Formula & Space group & Functional & Remark & Mixing enthalpy with respect to Cm BiSbSeTe$_{2}$ and Cm BiSbSTe$_{2}$ [meV/atom] \\
\hline
Bi2Sb2SeSTe4 & Cm, no. 8 & r2SCAN+rVV10 & doubtful: it includes the strain energy of another functional's geometry & 0.549 \\